Computed values

- Mg₃AsBi [Cmme, No. 67], pressurized to 4 GPa: DFT-PBE d_max from Bi to its first coordination shell 3.281 Å, change in cell volume -10.49 %
- Ca₂BiTaO₆ [P2₁/c, No. 14], pressurized to 16 GPa: DFT-PBEsol d_max from Bi to its first coordination shell 2.201 Å, change in cell volume -10.45 %
- demicheleite-(Cl) (BiSCl), -4.5% axial strain in the [010] direction: PBE+D3(BJ) d_max from Bi to its first coordination shell 2.925 Å, average lateral strain 1.599 %
- TiBi₂S₆ [Fdd2, No. 43]: DFT-PBE d_max from Bi to its first coordination shell 2.717 Å